First-principles data

Ta3NbTi2C6 (Pm), neutral Ta vacancy (site 1 of 3), 24-atom cell / DFT-PBE / D(E) averaged from about 0.4 eV below to about 0.4 eV above E$_{F}$: 0.252 states/eV per atom
Hf$_{3}$Zr$_{2}$N$_{5}$ (R$\bar{3}$m, #166), neutral Hf antisite on the Zr site, 30-atom cell, from the pure elements / PET-OMat-S (machine-learned potential) / ΔE$_{f}$: 0.01 eV
CSi$_{2}$ (C2/m, #12) / Tersoff (force field) / V/N: 12.8 Å^3/atom
Y$_{2}$Se$_{3}$, 2D form / HSE06@PBE / theoretical max. energy gap near E$_{F}$: 3.123 eV / theoretical energy separation between the highest filled and lowest empty states: 3.123 eV
GeSi4 (Cm), neutral Si interstitial, 30-atom cell / DFT-PBE / theoretical max. energy gap near E$_{F}$: 0.389 eV / theoretical energy separation between the highest filled and lowest empty states: 0.000 eV [expt.: Si0.8Ge0.2 (alloy, amorphous): optical gap 1.62 eV (film, hydrogenated (a-Si1-xGex:H), glow discharge)]
LiSbF2Br2 (Pmn21), (100) surface, 7.8 Å film / DFT-PBEsol / VBM depth below vacuum: 6.70 eV
Ba$_{2}$YNbO$_{6}$, (110)-oriented slab, about 9 Å thick / DFT-r2SCAN / theoretical energy band gap: 2.76 eV
Ga4TeSeS2 (Cm, #8), free-standing 2D crystal, 2 layers / rev-vdW-DF2 (remark: doubtful) / VBM depth below vacuum: 5.76 eV
BP (P3m1, #156), C-on-P substitution (site 1 of 2), 1 in 18 / vdW-DF2 (remark: doubtful: it includes the strain energy of another functional's geometry) / substitution energy E$_{sub}$: 1.08 eV
TaWS$_{4}$ (Cm, #8), neutral missing S atom (site 1 of 4), 36-atom cell, from the pure elements / optB88-vdW (remark: doubtful: it includes the strain energy of another functional's geometry) / ΔE$_{f}$: 3.45 eV
Hf2Ti2CN (Cmmm) / SevenNet-l3i5 (machine-learned potential) (remark: without LO-TO splitting) / maximum zone-center phonon frequency (no LO-TO splitting): 523 cm^-1
Sr$_{5}$CdO$_{6}$ (Pmmm, #47) / DFT-PBEsol / V/N: 16.2 Å^3/atom
CoNiAl$_{2}$ (P4/mmm, #123), (110) facet, 4.1 Å film / DFT-PBE / mean distance to the closest neighbouring atom: 2.473 angstrom / film thickness (nucleus to nucleus): 2.184 angstrom / shortest interatomic distance: 2.469 angstrom
2H-AgCoO$_{2}$, (11$\bar{2}$0) facet, 7.1 Å film / DFT-r2SCAN / surface formation energy: 1.71 J m⁻²
NaAgSc2Te2Se2 (P4/mmm) / DFT-PBEsol / ΔH$_{f}$: -0.98 eV atom⁻¹
TiMoN$_{2}$ (P$\bar{6}$m2, #187), (11$\bar{2}$0) facet, 8.6 Å film / DFT (LDA) / D(E) averaged from about 0.2 eV below to about 0.2 eV above E$_{F}$: 0.671 states/eV per atom